First-principles data

Crystal; Space group; Case; expt.; Functional; Remark; Result
Li2NbSbO6; R3, rhombohedral; -; -; PW91; doubtful; harmonic mean of the directional hole effective masses 2.677 m0
Cd4SnGeSi2N8; P1, triclinic; -; -; DFT (PBEsol); -; harmonic mean of the directional hole effective masses 1.204 m0
Na2Cd3Te4; P-43m, cubic; -; -; DFT (PBEsol); -; "harmonic mean of the directional hole effective masses 0.248 m0; G_Hill 8.33 GPa; aggregate Young's modulus Y (VRH) 22.83 GPa; elastic stiffness c11 40.62 GPa; elastic stiffness c12 23.92 GPa"
Ta2O5; Pmm2; -1% biaxial strain in the (001) plane; -; r2SCAN+rVV10; -; harmonic mean of the directional hole effective masses 1.834 m0
Ga2AlPAs2; I-4m2; -; -; DFT (PBEsol); -; "harmonic mean of the directional hole effective masses 0.171 m0; G_Hill 44.59 GPa; aggregate Young's modulus Y (VRH) 111.7 GPa; elastic stiffness c11 143.1 GPa; elastic stiffness c12 27.67 GPa"
Cs3LiGe4; Pnma, orthorhombic; -; -; DFT (PBEsol); -; harmonic mean of the directional hole effective masses 0.785 m0
CsInO2; P63/mmc; at 8 GPa; -; DFT (r2SCAN); -; harmonic mean of the directional hole effective masses 1.081 m0
Cd2HgZnS4; P3m1, trigonal; (0001) biaxial strain, ε = +0.8%; -; DFT (r2SCAN); -; "harmonic mean of the directional hole effective masses 0.342 m0; strain energy per atom 0.770 meV/atom; average in-plane normal stress (+ tensile, − compressive) 0.767 GPa"
Li2TiSiO5; P4/nmm; +1.5% biaxial strain in the (001) plane; -; DFT (r2SCAN); -; "harmonic mean of the directional hole effective masses 1.493 m0; strain energy per atom 3.013 meV/atom; average in-plane normal stress (+ tensile, − compressive) 3.302 GPa"
PbAs2S4; Pnma, orthorhombic; -; -; DFT (PBE); -; harmonic mean of the directional hole effective masses 0.861 m0
MgGeO2; C2/m; at 20 GPa; -; DFT (LDA); -; harmonic mean of the directional hole effective masses 0.591 m0
W3MoO12; P4, tetragonal; biaxially strained by -3.6% in the (100) plane, cell otherwise fixed; -; AM05; doubtful; harmonic mean of the directional hole effective masses 1.762 m0
Ti3GeO8; Cm; -; -; revPBE; -; harmonic mean of the directional hole effective masses 2.180 m0
AlIn2GaO6; R3, rhombohedral; -; -; DFT (PBEsol); -; harmonic mean of the directional hole effective masses 1.654 m0
CdZn3S2Se2; P3m1, trigonal; (0001) biaxial strain, ε = -2.4%; -; WC; -; "harmonic mean of the directional hole effective masses 0.304 m0; strain energy per atom 10.22 meV/atom; average in-plane normal stress (+ tensile, − compressive) -3.080 GPa"
GaScIn2N4; Cm; -; -; DFT (PBE); -; harmonic mean of the directional hole effective masses 0.535 m0
Na2Cu2TeO6; C2/m; -; -; DFT (r2SCAN); doubtful; harmonic mean of the directional hole effective masses 3.614 m0
cadmium sulfide; P3m1, trigonal; -; CdS (P63mc): hole mass 0.8 m_e (density-of-states); DFT (LDA); -; harmonic mean of the directional hole effective masses 0.264 m0
MgZnSiO4; C2/m, monoclinic; uniaxial strain ∥ [010]: -3%, transverse dimensions constant; -; DFT (r2SCAN); doubtful; harmonic mean of the directional hole effective masses 1.587 m0
GaAlO3; -; 2D slab; -; PBEsol+SOC; -; harmonic mean of the directional hole effective masses 4.794 m0
Ga5AlP6; Cm, monoclinic; +1.5% shear, axes [001] and [010]; -; GLLB-SC; doubtful: the result may have an error that comes from the set-up or the analysis; harmonic mean of the directional hole effective masses 0.254 m0
ZrSi4GeN8; I-4, tetragonal; biaxially strained by +1.6% in the (001) plane, cell otherwise fixed; -; DFT (PBE); doubtful; harmonic mean of the directional hole effective masses 2.174 m0
Al3P2As; Imm2, orthorhombic; -; -; r2SCAN+D3(BJ); -; harmonic mean of the directional hole effective masses 0.368 m0
Si2GeO6; C222, orthorhombic; (010) biaxial strain, ε = +2%; -; DFT (LDA); doubtful; harmonic mean of the directional hole effective masses 2.864 m0